Within r²SCAN-D4/SMD//B3LYP-D4, the aqueous cleavage of the Si-Si bond of SiH(OSiH3)(SiH3)-SiH3 (a cluster model of silicon's native oxide) by OH⁻ with N(CH3)4⁺ (explicit solvation by 3 extra waters, 1 molar etchant in preassociated form, associative channel) (remark: this method missed its lab check; rough, as its top isn't a saddle) is found to have a Gibbs free energy barrier at 25 °C (largest rise from the reactants or any preceding minimum) of 25.2 kJ mol⁻¹ and a log10 of the pseudo-first-order Eyring rate constant per bond in s⁻¹ at 25 °C and 1 mol/L preassociated etchant of 8.4.

the aqueous cleavage of the Sn-O bond of Sn(OH)-OSnOH (a cluster model of SnO) by HCl (3 further explicit waters, etchant at 1 mol/L, its parts already together, a path on which the metal first binds the new group) was studied in LC-ωPBE-D3(BJ)/SMD//B3LYP-D4 (remark: this method missed its lab check; rough, as its top isn't a saddle; the metal has fewer neighbors than in many solids, so may react far more easily than its film; the metal may hold too few waters; ωB97M-V's barriers on metals are below measured ones; forms with a further bridge, which can be much lower, were left out), where its Gibbs free energy barrier at 25 °C (largest rise from the reactants or any preceding minimum) equals 18.5 kJ mol⁻¹ and its log10 of the pseudo-first-order Eyring rate constant per bond in s⁻¹ at 25 °C and 1 mol/L preassociated etchant equals 9.5.

the hydrolytic splitting of the Ge–Ge bond of the Ge model cluster Ge(OH)3-GeH3 in water with the help of NH3 (plus 3 explicit H2O, etchant conc. 1 M, proceeding associatively) was studied in ωB97M-V/SMD//B3LYP-D4 (remark: this method missed its lab check; ωB97M-V's barriers for Ge and SiGe are far above those from measured etch rates), where its Gibbs free energy barrier at 25 °C (largest rise from the reactants or any preceding minimum) equals 112.0 kJ mol⁻¹, its log10 of the per-bond transition state theory rate in s⁻¹ at 25 °C in 1 M etchant equals -6.8 and its log10 k_Eyring (second order, per bond, k in L mol⁻¹ s⁻¹, dilute limit, 25 °C) equals -6.8.

Within LC-ωPBE-D3(BJ)/SMD//B3LYP-D4, the aqueous oxidation of the Si-Si bond of Si(OH)3-SiH2BH3⁻ (a cluster model of boron-doped silicon) by HO2⁻ (3 extra explicit H2O, [etchant] = 1 M, multistep oxidation pathway) (remark: this method missed its lab check; continuum solvation is poor at so high a charge) is found to have a Gibbs free energy barrier at 25 °C (largest rise from the reactants or any preceding minimum) of 77.0 kJ mol⁻¹ and a log10 of the per-bond transition state theory rate in s⁻¹ at 25 °C in 1 M etchant of -0.7.

Within r²SCAN-D4/SMD//B3LYP-D4, H3O⁺-mediated Si–N bond hydrolysis in SiF3–N(CH3)2 (SiCN cluster model) in aqueous solution (plus 3 explicit H2O, etchant conc. 1 M, proceeding associatively) (remark: this method missed its lab check; ωB97M-V's Si-N barriers are far below those from measured etch rates) is found to have a maximum Gibbs energy rise from the reactants or any on- or off-path minimum to a later transition state at 25 °C of 56.8 kJ mol⁻¹ and a log10 of the per-bond transition state theory rate in s⁻¹ at 25 °C in 1 M etchant of 2.8.

the aqueous Sn(OH)3-OSn(OH)3 + F⁻ reaction (Sn–O cleavage, SnO2 cluster model) (6 additional explicit H₂O, etchant at 1 mol L⁻¹, path starting with binding of the new group at the metal center) was studied in ωB97M-V/SMD//B3LYP-D4 (remark: this method missed its lab check; rough, as its top isn't a saddle; the metal has fewer neighbors than in many solids, so may react far more easily than its film; the metal may hold too few waters; ωB97M-V's barriers on metals are below measured ones; forms with a further bridge, which can be much lower, were left out), where its Gibbs free energy barrier at 25 °C (largest rise from the reactants or any preceding minimum) equals 46.1 kJ mol⁻¹ and its log10 of the per-bond transition state theory rate in s⁻¹ at 25 °C in 1 M etchant equals 4.7.

Within r²SCAN-D4/SMD//B3LYP-D4, Si-O bond breaking by HF(aq) in SiO2 modeled as a Si(OH)2F-OSiH3 cluster (plus 4 explicit H2O, etchant conc. 1 M, proceeding associatively) (remark: this method missed its lab check) is found to have a Gibbs free energy barrier at 25 °C (largest rise from the reactants or any preceding minimum) of 32.4 kJ mol⁻¹ and a log10 of the per-bond transition state theory rate in s⁻¹ at 25 °C in 1 M etchant of 7.1.

Zr-O bond breaking by H3PO4(aq) in ZrO2 modeled as a Zr(OH)3-OZr(OH)3 cluster (1 further explicit water, etchant at 1 mol/L, an alternative to the lowest path found, a path on which the metal first binds the new group) was studied in LC-ωPBE-D3(BJ)/SMD//B3LYP-D4 (remark: this method missed its lab check; the metal has fewer neighbors than in many solids, so may react far more easily than its film; the metal may hold too few waters; ωB97M-V's barriers on metals are below measured ones; forms with a further bridge, which can be much lower, were left out), where its Gibbs free energy barrier at 25 °C (largest rise from the reactants or any preceding minimum) equals 52.4 kJ mol⁻¹.

the aqueous cleavage of the Hf-N bond of Hf(OH)3-NHHf(OH)3 (a cluster model of the oxidised surface of a nitride of Hf) by HF2⁻ (3 further explicit waters, etchant at 1 mol/L, a path on which the metal first binds the new group) was studied in PBE0-D3(BJ)/SMD//B3LYP-D4 (remark: this method missed its lab check; rough, as its top isn't a saddle; the metal has fewer neighbors than in many solids, so may react far more easily than its film; the metal may hold too few waters; ωB97M-V's barriers on metals are below measured ones; forms with a further bridge, which can be much lower, were left out), where its Gibbs free energy barrier at 25 °C (largest rise from the reactants or any preceding minimum) equals 59.9 kJ mol⁻¹ and its log10 of the per-bond transition state theory rate in s⁻¹ at 25 °C in 1 M etchant equals 2.3.

the aqueous-phase Si–N bond cleavage of Si(SiH3)2(NH2)–NHSiH3 (Si-rich nitride cluster) by HF (plus 3 explicit H2O, etchant conc. 1 M, proceeding associatively) was studied in r²SCAN-D4/SMD//B3LYP-D4 (remark: this method missed its lab check; probably overstates the barrier, as another protonated group would leave first; a lower path may exist; ωB97M-V's Si-N barriers are far below those from measured etch rates), where its Gibbs free energy barrier at 25 °C (largest rise from the reactants or any preceding minimum) equals 60.5 kJ mol⁻¹ and its log10 of the per-bond transition state theory rate in s⁻¹ at 25 °C in 1 M etchant equals 2.2.

the aqueous OH⁻ etch step that cleaves the Si-H bond of SiH2(NH2)-H (a cluster representing H-rich nitride or polysilazane) (3 additional explicit water molecules, 1 M etchant, associative pathway, not the lowest path found) was studied in r²SCAN-D4/SMD//B3LYP-D4 (remark: this method missed its lab check), where its Gibbs free energy barrier at 25 °C (largest rise from the reactants or any preceding minimum) equals 47.0 kJ mol⁻¹.

Within DLPNO-CCSD(T)/CBS//B3LYP-D4 plus ωB97M-V/SMD solvation, the aqueous cleavage of the Si-Si bond of SiF3-SiH2SiH3 (a cluster model of silicon) by F⁻ (3 further explicit waters, etchant at 1 mol/L, associative path) (remark: this method missed its lab check) is found to have a Gibbs free energy barrier at 25 °C (largest rise from the reactants or any preceding minimum) of 75.9 kJ mol⁻¹ and a log10 of the per-bond transition state theory rate in s⁻¹ at 25 °C in 1 M etchant of -0.5.

the aqueous cleavage of the Al-O bond of AlCl2(H2O)-OAl(OH)2(H2O) (a cluster model of Al2O3) by acid hydrolysis with H3O⁺ (3 further explicit waters, etchant at 1 mol/L, hydrolysis) was studied in LC-ωPBE-D3(BJ)/SMD//B3LYP-D4 (remark: this method missed its lab check; the metal has fewer neighbors than in many solids, so may react far more easily than its film; the metal may hold too few waters; ωB97M-V's barriers on metals are below measured ones; forms with a further bridge, which can be much lower, were left out), where its Gibbs free energy barrier at 25 °C (largest rise from the reactants or any preceding minimum) equals 31.7 kJ mol⁻¹ and its log10 of the per-bond transition state theory rate in s⁻¹ at 25 °C in 1 M etchant equals 7.2.

Within DLPNO-CCSD(T)/CBS//B3LYP-D4 plus ωB97M-V/SMD solvation, the Si-N cleavage reaction in silicon nitride wet etching by aqueous OH⁻ (model cluster Si(NH2)3-NH2) (plus 2 explicit H2O, etchant conc. 1 M, proceeding associatively) (remark: this method missed its lab check; ωB97M-V's Si-N barriers are far below those from measured etch rates) is found to have a Gibbs free energy barrier at 25 °C (largest rise from the reactants or any preceding minimum) of 73.7 kJ mol⁻¹ and a log10 of the per-bond transition state theory rate in s⁻¹ at 25 °C in 1 M etchant of -0.1.

Within r²SCAN-D4/SMD//B3LYP-D4, the aqueous cleavage of the Si-N bond of Si(OSi(OH)3)(OH)2-NHSiH3 (a cluster model of nitride with silica on it) by F⁻ with NH4⁺ (explicit solvation by 3 extra waters, 1 molar etchant in preassociated form, associative channel) (remark: this method missed its lab check; ωB97M-V's Si-N barriers are far below those from measured etch rates) is found to have a Gibbs free energy barrier at 25 °C (largest rise from the reactants or any preceding minimum) of 41.8 kJ mol⁻¹ and a log10 of the pseudo-first-order Eyring rate constant per bond in s⁻¹ at 25 °C and 1 mol/L preassociated etchant of 5.5.

Within DLPNO-CCSD(T)/CBS//B3LYP-D4 plus ωB97M-V/SMD solvation, H3O⁺-mediated Si–N bond hydrolysis in SiF3–NHCH3 (SiCN cluster model) in aqueous solution (plus 3 explicit H2O, etchant conc. 1 M, proceeding associatively) (remark: this method missed its lab check; probably too high, as the hydronium must stay beside the bond; ωB97M-V's Si-N barriers are far below those from measured etch rates) is found to have a maximum Gibbs energy rise from the reactants or any on- or off-path minimum to a later transition state at 25 °C of 64.2 kJ mol⁻¹ and a log10 of the per-bond transition state theory rate in s⁻¹ at 25 °C in 1 M etchant of 1.5.

F⁻-induced Si–N bond scission in SiF3-NHSi(OH)3 (a cluster representing silicon nitride) in water (plus 3 explicit H2O, etchant conc. 1 M, proceeding associatively) was studied in LC-ωPBE-D3(BJ)/SMD//B3LYP-D4 (remark: this method missed its lab check; ωB97M-V's Si-N barriers are far below those from measured etch rates), where its Gibbs free energy barrier at 25 °C (largest rise from the reactants or any preceding minimum) equals 45.8 kJ mol⁻¹ and its log10 of the per-bond transition state theory rate in s⁻¹ at 25 °C in 1 M etchant equals 4.8.

Within LC-ωPBE-D3(BJ)/SMD//B3LYP-D4, H3O⁺-assisted cleavage of the Sn–N bond in SnF3-NHSn(OH)3 (a model cluster for the oxidized tin nitride surface) by HF in water (via initial addition of the incoming ligand to the metal, 1 M etchant as a preformed complex, 3 added explicit waters) (remark: this method missed its lab check; the metal has fewer neighbors than in many solids, so may react far more easily than its film; the metal may hold too few waters; ωB97M-V's barriers on metals are below measured ones; forms with a further bridge, which can be much lower, were left out) is found to have a Gibbs free energy barrier at 25 °C (largest rise from the reactants or any preceding minimum) of 97.7 kJ mol⁻¹ and a log10 of the pseudo-first-order Eyring rate constant per bond in s⁻¹ at 25 °C and 1 mol/L preassociated etchant of -4.3.

the aqueous cleavage of the Si-Br bond of SiH3-Br by water (helped by HF) (3 further explicit waters, etchant at 1 mol/L, associative path) was studied in DLPNO-CCSD(T)/CBS//B3LYP-D4 plus ωB97M-V/SMD solvation (remark: this method missed its lab check; another of the molecules may react from a side branch more easily; another path, with a much lower barrier, may be taken instead; rough, as its top isn't a saddle), where its Gibbs free energy barrier at 25 °C (largest rise from the reactants or any preceding minimum) equals 31.8 kJ mol⁻¹ and its log10 of the per-bond transition state theory rate in s⁻¹ at 25 °C in 1 M etchant equals 7.2.

the aqueous cleavage of the Si-N bond of SiF3-NHSiH3 (a cluster model of silicon nitride) by F⁻ (6 further explicit waters, etchant at 1 mol/L, associative path) was studied in LC-ωPBE-D3(BJ)/SMD//B3LYP-D4 (remark: this method missed its lab check; another path, with a much lower barrier, may be taken instead; ωB97M-V's Si-N barriers are far below those from measured etch rates), where its Gibbs free energy barrier at 25 °C (largest rise from the reactants or any preceding minimum) equals 28.7 kJ mol⁻¹ and its log10 of the per-bond transition state theory rate in s⁻¹ at 25 °C in 1 M etchant equals 7.8.

the aqueous reaction of HF with B(OH)2-OSi(OH)3 (a model cluster for borosilicate glass) that breaks the B–O bond (6 additional explicit water molecules, 1 M etchant, associative pathway, not the lowest path found) was studied in ωB97M-V/C-PCM//B3LYP-D4 (remark: this method missed its lab check), where its Gibbs free energy barrier at 25 °C (largest rise from the reactants or any preceding minimum) equals 50.6 kJ mol⁻¹.

F⁻-induced Si–N bond scission in Si(OH)3-NHSiH3 (a cluster representing silicon nitride) in water (4 additional explicit water molecules, 1 M etchant, associative pathway, not the lowest path found) was studied in LC-ωPBE-D3(BJ)/SMD//B3LYP-D4 (remark: this method missed its lab check; ωB97M-V's Si-N barriers are far below those from measured etch rates), where its Gibbs free energy barrier at 25 °C (largest rise from the reactants or any preceding minimum) equals 62.5 kJ mol⁻¹.

Within ωB97M-V/C-PCM//B3LYP-D4, water-induced Si-O bond cleavage of the Si(CH2OH)(OH)2-OSiH3 cluster (low-k film or silane monolayer model) in aqueous solution (associative pathway in pure water, 3 extra explicit H2O) (remark: this method missed its lab check) is found to have a Gibbs free energy barrier at 25 °C (largest rise from the reactants or any preceding minimum) of 85.5 kJ mol⁻¹ and a log10 of the Eyring rate constant per bond (s⁻¹) in pure water at 25 °C of -2.2.

Within ωB97M-V/C-PCM//B3LYP-D4, the Si–O bond-breaking reaction of the HF2⁻ anion with the zirconium silicate cluster SiF3-OZr(OH)3 in water (3 additional explicit water molecules, 1 M etchant, associative pathway, not the lowest path found) (remark: this method missed its lab check; the metal has fewer neighbors than in many solids, so may react far more easily than its film; the metal may hold too few waters; forms with a further bridge, which can be much lower, were left out) is found to have a Gibbs free energy barrier at 25 °C (largest rise from the reactants or any preceding minimum) of 58.5 kJ mol⁻¹.

Within r²SCAN-D4/SMD//B3LYP-D4, the aqueous cleavage of the In-N bond of In(NH2)2(NH3)-NHIn(NH2)2(NH3) (a cluster model of InN) by HF (3 further explicit waters, etchant at 1 mol/L, a path on which the metal first binds the new group) (remark: this method missed its lab check; the metal has fewer neighbors than in many solids, so may react far more easily than its film; the metal may hold too few waters; ωB97M-V's barriers on metals are below measured ones; forms with a further bridge, which can be much lower, were left out) is found to have a Gibbs free energy barrier at 25 °C (largest rise from the reactants or any preceding minimum) of 53.7 kJ mol⁻¹ and a log10 of the per-bond transition state theory rate in s⁻¹ at 25 °C in 1 M etchant of 3.4.

Within r²SCAN-D4/SMD//B3LYP-D4, the aqueous cleavage of the Si-N bond of Si(NH2)F2-N(SiH3)2 (a cluster model of silicon nitride) by HO2⁻ (keeping its O-O bond) (3 further explicit waters, etchant at 1 mol/L, associative path) (remark: this method missed its lab check; probably overstates the barrier, as another protonated group would leave first; ωB97M-V's Si-N barriers are far below those from measured etch rates) is found to have a Gibbs free energy barrier at 25 °C (largest rise from the reactants or any preceding minimum) of 48.5 kJ mol⁻¹ and a log10 of the per-bond transition state theory rate in s⁻¹ at 25 °C in 1 M etchant of 4.3.

the SiH3-SiH3/OH⁻ etch reaction (silicon cluster model, Si-Si bond breaking, aqueous) (1 extra explicit H2O, 1 M etchant, associative mechanism) was studied in PBE0-D3(BJ)/SMD//B3LYP-D4 (remark: this method missed its lab check; with so few waters the barrier may be far off), where its Gibbs free energy barrier at 25 °C (largest rise from the reactants or any preceding minimum) equals 37.8 kJ mol⁻¹ and its log10 of the per-bond transition state theory rate in s⁻¹ at 25 °C in 1 M etchant equals 6.2.

Within PBE0-D3(BJ)/SMD//B3LYP-D4, the acid hydrolysis of the Si–F bond in Si(SiH3)3–F (a cluster model of halogen-etched silicon) by H3O⁺ in aqueous solution (6 additional explicit water molecules, 1 M etchant, associative pathway, not the lowest path found) (remark: this method missed its lab check; rough, as a constrained structure stands in for a saddle; probably too high, as the hydronium must stay beside the bond) is found to have a Gibbs free energy barrier at 25 °C (largest rise from the reactants or any preceding minimum) of 70.8 kJ mol⁻¹.

Within PBE0-D3(BJ)/SMD//B3LYP-D4, the aqueous cleavage of the Zr-O bond of Zr(OSiH3)2(OH)-OSiH3 (a cluster model of a silicate of Zr) by H3PO4 (3 further explicit waters, etchant at 1 mol/L, a path on which the metal first binds the new group) (remark: this method missed its lab check; the metal has fewer neighbors than in many solids, so may react far more easily than its film; the metal may hold too few waters; ωB97M-V's barriers on metals are below measured ones; forms with a further bridge, which can be much lower, were left out) is found to have a Gibbs free energy barrier at 25 °C (largest rise from the reactants or any preceding minimum) of 59.3 kJ mol⁻¹ and a log10 of the per-bond transition state theory rate in s⁻¹ at 25 °C in 1 M etchant of 2.4.

the wet chemical oxidation of the Si-Ge bond in SiGe (cluster model Si(GeH3)(OH)2-GeH3) by aqueous H2O2 (2 extra explicit H2O, [etchant] = 1 M, multistep oxidation pathway) was studied in r²SCAN-D4/SMD//B3LYP-D4 (remark: this method missed its lab check; a lower path may exist; ωB97M-V's barriers for Ge and SiGe are far above those from measured etch rates), where its Gibbs free energy barrier at 25 °C (largest rise from the reactants or any preceding minimum) equals 85.8 kJ mol⁻¹ and its log10 of the per-bond transition state theory rate in s⁻¹ at 25 °C in 1 M etchant equals -2.2.

Si–N bond scission by aqueous HF/H3PO4 in the SiN_x model cluster Si(NHSiH3)2F-NHSiH3 (explicit solvation by 3 extra waters, 1 molar etchant in preassociated form, associative channel) was studied in PBE0-D3(BJ)/SMD//B3LYP-D4 (remark: this method missed its lab check; another of the molecules may react from a side branch more easily; rough, as its top isn't a saddle; ωB97M-V's Si-N barriers are far below those from measured etch rates), where its Gibbs free energy barrier at 25 °C (largest rise from the reactants or any preceding minimum) equals 39.3 kJ mol⁻¹ and its log10 of the pseudo-first-order Eyring rate constant per bond in s⁻¹ at 25 °C and 1 mol/L preassociated etchant equals 5.9.

Within PBE0-D3(BJ)/SMD//B3LYP-D4, aqueous Si–N bond breaking in Si(OH)3–NHSi(OH)3 (model cluster for silicon nitride) by the HO2⁻ ion without breaking its O–O bond (plus 3 explicit H2O, etchant conc. 1 M, proceeding associatively) (remark: this method missed its lab check; ωB97M-V's Si-N barriers are far below those from measured etch rates) is found to have a Gibbs free energy barrier at 25 °C (largest rise from the reactants or any preceding minimum) of 47.6 kJ mol⁻¹ and a log10 of the per-bond transition state theory rate in s⁻¹ at 25 °C in 1 M etchant of 4.5.